Computed values

crystal & symmetry & system & method & Fermi-level DOS per atom [states/(eV atom)] \\
\hline
Zr$_{4}$Al$_{3}$ & P6/mmm & Zr randomly substituted for Al, Al-site fraction 14%, overall site fraction 6.2/100 & r2SCAN on PBEsol geometries & 0.71 \\